Calculated properties

According to PBEsol, the (111) surface of MgGa3 (Pm-3m) (11.9 Å film) (remark: doubtful) has an electron work function of 3.92 eV. According to HISS, the (101) surface of Ti3GaC (P4/mbm) (11.8 Å film) has an electron work function of 3.33 eV. At the r2SCAN level, the (110) surface of Rh2NiGe (Fm-3m) (6.2 Å film) shows an electron work function of 4.63 eV. According to TM, a (001)-oriented surface of Zr2YN3 (I4/mmm) (d_slab = 7.0 Å) (remark: doubtful) has an electron work function of 2.51 eV. According to LDA, a sheet of VSn2S6 (R-3) (2 layers) has an electron work function of 6.30 eV. According to PBEsol, the (10-11) surface of ThCd2 (P6/mmm) (15.9 Å film) has an electron work function of 3.75 eV. According to HSE06, a (001)-oriented surface of Ni3GeSi2 (P2_1/m) (d_slab = 7.9 Å) (remark: doubtful) has an electron work function of 4.66 eV. At the LDA level, a neutral missing Pd atom in a sheet of PdGeSe4 (36-atom simulation cell) shows an electron work function of 5.91 eV. At the HSE12 level, a (001)-oriented surface of In5Cu2Sr (C2/m) (d_slab = 8.1 Å) shows an electron work function of 4.14 eV. According to r2SCAN+D4+SOC, a (100)-oriented surface of Bi2Ag2Sr (P4/nmm) (d_slab = 7.1 Å) has an electron work function of 3.90 eV. At the r2SCAN level, a (001)-oriented surface of NbTa2C3 (Cmcm) (d_slab = 8.9 Å) shows an electron work function of 3.49 eV. At the r2SCAN level, a (100)-oriented surface of Cu2CaAs2 (P4/nmm) (d_slab = 4.1 Å) shows an electron work function of 4.19 eV. According to PBEsol, a (001)-oriented surface of CoRh4V4 (I4/mmm) (d_slab = 5.5 Å) has an electron work function of 4.50 eV. According to mBEEF, a 2D form of W2NbS5Te (Cm) (1-layer slab) (remark: doubtful) has an electron work function of 5.52 eV. According to LDA, a 2D form of manganese disulphide (P6_3mc) (4 ML) has an electron work function of 5.99 eV. According to EV93, a (001)-oriented surface of Ti4HfN4 (I4/m) (d_slab = 6.3 Å) has an electron work function of 2.17 eV.